LAK on r²SCAN geometries predicts that an In atom (bonded to 4 O at 2.03 to 2.08 Å) in a-InGaZnO4 at a low density of 5.24 g/cm³ (melt-quench model no. 8, without defects) (remark: such values missed their lab check, which had only other elements; a learned potential made the glass) has a ¹¹⁵In quadrupolar coupling constant C_Q of 254 MHz.
transition-state theory on rev-vdW-DF2//r²SCAN+rVV10 gives the reaction [O]* + MoCl5 → Cl* + [O]MoCl4 at a full inhibitor layer of CF3COOH (bound by CF3COOH → C2OF3* + O* + ½ H2; 3.9 per nm²) on clean Mo(110) (cell footprint 1.54 nm², gas pressure set to 10 Pa) (remark: not checked against measurements; with estimated vibrations) a kB T² d ln k/dT for the reaction from the adsorbed state at 400 °C of 0.62 eV, a log10(k/s⁻¹) from the adsorbed state at 400 °C of 7.3, a common logarithm of the rate coefficient for the reverse process (per second) at 400 °C of 11.8 and a lg of the reactive collision probability at the surface at 400 °C of -6.4.
rev-vdW-DF2//r²SCAN+rVV10 predicts that the reaction HF(g) → F(surface) + 1/2 H2(g) on initially clean TiN(100) after adsorption of 5.6 F atoms per nm² (0.71 nm² supercell) (remark: not checked against measurements) has a cumulative average reaction energy up to this coverage, starting from zero of -1.50 eV.
harmonic transition-state theory on optB88-vdW//rev-vdW-DF2 gives COH* dissociation to CO* + H* on Ni-terminated δ-Ni2Si(100) (cell axes ordered b < a < c) (remark: the same calculation in rev-vdW-DF2 missed its lab check on barriers) a log10 of the forward rate constant in s⁻¹ at 200 °C of 8.9, a log10 of the forward rate constant in s⁻¹ at 300 °C of 9.6, a log10 of the forward rate constant in s⁻¹ at 400 °C of 10.1 and a 300 °C reverse rate constant per site at unit coverages, log10(k/s⁻¹) of -6.2.
GGA-PBEsol gives the Rh_{Ni} defect in MnP-type nickel monosilicide (Pnma, #62) (remark: not checked against measurements) a ΔE^f (hydrostatic, ΔV/V0 = -1.5%) of 87 meV, a ΔE^f (hydrostatic, ΔV/V0 = +1.5%) of -81 meV, a change in defect formation energy at -2% biaxial strain in the (001) plane of 57 meV, a change in defect formation energy at +2% biaxial strain in the (001) plane of -56 meV, a strain-induced shift in formation energy, uniaxial stress along [100], ε = -1% of 28 meV and a strain-induced shift in formation energy, uniaxial stress along [100], ε = +1% of -26 meV.
LAK on r²SCAN geometries gives an In atom (bonded to 6 O; 3.85 Å from the defect) at an O vacancy holding two H (charge 0; as two H on metals; the missing O was bonded to 1 In and 2 Ga; nearest metals Ga at 1.9 Å, Ga at 2.0 Å, In at 2.2 Å, In at 3.2 Å and Ga at 3.2 Å) in amorphous indium gallium oxide with an atomic In:Ga ratio of 1:1 (remark: such values missed their lab check, which had only other elements; a learned potential made the glass) a ¹¹⁵In quadrupolar coupling constant C_Q of 124 MHz.
r²SCAN+rVV10//rev-vdW-DF2 predicts that an adlayer of CN on Ru(10-11) (0.93 nm² cell) has an average formation energy per adsorbate at a coverage of 9.7 nm⁻², relative to gas-phase CH4, NH3 and H2 of 2.26 eV and an average formation energy per adsorbate at a coverage of 10.8 nm⁻², relative to gas-phase CH4, NH3 and H2 of 2.48 eV.
DD-PBE0 on HSE06 geometries predicts that the Y_{Si} defect in elemental silicon-I (charge 0, spin 1/2, about C1 symmetry, nucleus: Si with 4 Si at 2.32 to 2.37 Å, 2.32 Å from the atom with the most spin) (remark: sensitive to the k-mesh) has a Voronoi spin population of the atom of 0.022 electrons.
transition-state theory on rev-vdW-DF2 on r²SCAN+rVV10 geometries gives one Ne atom in P-doped amorphous SiO2 (PSG) with eight Si atoms for every P atom (simulation cell Si32P4O74) (remark: not checked against measurements; the glass is a bond-switching model; uncertain by an order of magnitude or more; a real film may be far more permeable; in some cells the top is approximate, as no saddle converged) a log10 permeability in mol/(m s Pa) at 25 °C (dilute-gas limit, median of 5 cells) of -21.6, a log10 permeability in mol/(m s Pa) at 200 °C (dilute-gas limit, median of 5 cells) of -18.7, a log10 permeability in mol/(m s Pa) at 400 °C (dilute-gas limit, median of 5 cells) of -17.2 and a log10 permeability in mol/(m s Pa) at 900 °C (dilute-gas limit, median of 5 cells) of -15.7.
HSE06 ΔSCF predicts that a Si atom (bonded to 1 O at 1.64 Å and 3 C at 1.88 to 1.89 Å; 2.2 Å from the defect's centre; 0.3 Å into the 4H-SiC from the interface at the C face (000-1) of 4H-SiC) at interstitial C (charge 0; 2.4 Å into the 4H-SiC from the interface at the C face (000-1) of 4H-SiC) in a stack of SiO2 on the polar faces of 4H-SiC (remark: atoms' shifts narrowly missed their lab check; one small model of the interface; the frozen core made Si's shifts 12% too large in test molecules) has an EB(Si 2p) − ⟨EB⟩(Si 2p inside defect-free 4H-SiC) of 0.65 eV.
PBE0-D3(BJ)/SMD//B3LYP-D4 gives H3PO4 attack on a Ga(OH)2(H2O)-AsH2 cluster representing GaAs with Ga–As bond rupture in aqueous medium (no further explicit waters, etchant at 1 mol/L, a path on which the metal first binds the new group) (remark: this method missed its lab check; the metal has fewer neighbors than in many solids, so may react far more easily than its film; the metal may hold too few waters; ωB97M-V's barriers on metals are below measured ones) a Δ‡G at 25 °C (greatest increase from the reactants or any preceding local minimum) of 63.1 kJ/mol and a log10(k_Eyring/s⁻¹) per bond at 25 °C with 1 mol/L etchant of 1.7.
scalar-relativistic r²SCAN predicts that an isolated neutral Ti–Zn atom pair (lowest state found, positive when the dipole vector (− to +) points toward Zn) has a dipole moment at R = 0.2 Å of 1.37 D, a dipole moment at R = 0.25 Å of -0.73 D, a dipole moment at R = 0.3 Å of -0.93 D, a dipole moment at R = 0.35 Å of -1.62 D, a dipole moment at R = 0.4 Å of -3.32 D and a dipole moment at R = 0.45 Å of -3.57 D.
harmonic transition-state theory on rev-vdW-DF2 gives the dissociation of adsorbed CCH2CH2CH(O)CHC into adsorbed CCHCH2CH(O)CHC and H on W(110) (remark: this method missed its lab check on barriers) a log10 of the forward rate constant in s⁻¹ at 200 °C of 10.2, a log10 of the forward rate constant in s⁻¹ at 300 °C of 10.7, a log10 of the forward rate constant in s⁻¹ at 400 °C of 11.1 and a 300 °C reverse rate constant per site at unit coverages, log10(k/s⁻¹) of 7.4.
HSE06 hybrid DFT gives interstitial Cl in a non-crystalline In-Ga-Zn mixed oxide (In:Ga:Zn = 3:2:1 by moles of metal) (at a site where it rests at charge -1 as a chloride ion, with Cl bonded to In at 2.56 Å, Zn at 2.64 Å, In at 2.94 Å, Fermi level at the conduction band minimum, against ½Cl2) (remark: a learned potential made the glass; not checked against measurements; one site in one model) a formation energy in charge state -1 of -0.61 eV.
transition-state theory on rev-vdW-DF2//r²SCAN+rVV10 predicts that the reaction O-H* + Ru(tmm)(CO)3 → O-Ru(CO)3(tmm·H)* (Ru(tmm)(CO)3 = tricarbonyl(trimethylenemethane)ruthenium) at a full inhibitor layer of trimethoxy(propyl)silane (bound by Si(nPr)(OMe)3 + H* → SiC5H13O2* + CH4O; 2.5 per nm²) on amorphous HfO2 with 6.7×10¹⁴ OH/cm² (cell footprint 1.19 nm², gas pressure set to 10 Pa) (remark: not checked against measurements; from a constrained structure, not a true saddle; one patch of a glass that a learned potential made; the final products' energy is unknown; with estimated vibrations) has a log10 of the net rate per site in s⁻¹ at 150 °C, ignoring competing reactions of -41.6, a log10 of the net rate per site in s⁻¹ at 250 °C, ignoring competing reactions of -34.0 and a log10 of the net rate per site in s⁻¹ at 350 °C, ignoring competing reactions of -28.8.
ωB97M-V/SMD//B3LYP-D4 with 12 explicit outer waters gives Ni(H2O)6³⁺ (aq) (octahedral, S = 1/2) a mean IAO-derived total charge carried by the outer-shell waters of 1.05 e.
r2SCAN meta-GGA gives the Ru_{Al} defect in monoclinic Al3N4Y (Cm, #8) (chemically ordered alloy, 2a site, 4 N neighbors, mean bond length 1.95 Å) a Bader charge on Ru for defect charge state q = +3 of 1.54 e, a Bader charge on Ru for defect charge state q = +2 of 1.36 e, a Bader charge on Ru for defect charge state q = +1 of 1.16 e, a Bader charge on Ru for defect charge state q = 0 of 0.92 e and a Bader charge on Ru for defect charge state q = -1 of 0.68 e.
rev-vdW-DF2 gives SiCl2 on the Mo/Si-terminated (110) surface of tetragonal MoSi2 (remark: this method missed its lab check) an Ead (negative = bound) of -2.38 eV and an E_f [HCl(g)/SiH4(g)/H2(g) reference] of -2.58 eV.
r2SCAN meta-GGA gives P on Si's site next to interstitial H in β-Si3N4 (P63/m) (net spin 0 μB at charge +2 and 1 μB at charge +1, in a metastable form at charge +1) (remark: one charge is never the lowest (negative U); the pair isn't bound at some charges; from an extrapolated curve; such barriers missed their lab check, and real ones can be far lower) a classical e⁻ capture barrier (CCD curve crossing, q_initial = +2) of 0.08 eV, a Marcus barrier height for electron trapping at the defect with charge +2 of 0.00 eV and an Eb (Marcus), hole capture, q = +1 of 0.67 eV.
GGA-PBEsol predicts that Cl at the Mo(001)/TiN(001) coincidence interface (solute coverage 1 atom per 0.79 nm², 8:9 coincidence cell, 45° rotation, TiN strained -0.7% and -0.7%) (remark: the same calculation in r2SCAN missed its lab check; an idealized interface, with no sites tried inside the TiN) has a Rice-Wang strengthening energy per solute atom (positive = strengthening, negative = embrittling), solute remaining on the Mo surface of -3.36 eV.
HISS predicts that chlorine substituting for oxygen in amorphous indium gallium zinc oxide (In:Ga:Zn = 1:1:4) (EF at the conduction band edge, referenced to half the total energies of Cl2 and O2) (remark: a learned potential made the glass; not checked against measurements) has a standard deviation of the defect formation energy across sites (q = +1) of 0.72 eV.
rev-vdW-DF2 gives scission of surface-bound CH3C(CH2)NC(CH3)N into surface-bound CH3C(CH2)N and CH3CN on Cu(111) (remark: this method missed its lab check) an Ea from the adsorbed reactant of 1.19 eV.
r²SCAN + SOC predicts that cubic CuS4Zr2 (Fd-3m, #227) (r2SCAN lattice parameters and atomic positions) has a ballistic conductance per unit area across the (001) plane of 0.318 ×10¹⁵ S/m², a ballistic conductance per unit area across the (110) plane of 0.343 ×10¹⁵ S/m² and a ballistic conductance per unit area across the (111) plane of 0.353 ×10¹⁵ S/m².
rev-vdW-DF2 predicts that CH3 on Ir(111) (supercell area of 1.03 nm²) (remark: the surface itself rearranges; a forced packing, past saturation) has an eΦ at an adsorbate coverage of 12.6 per nm² of 4.28 eV and a Bader net charge per adsorbed species (mean) at 12.6/nm² of -0.15 e.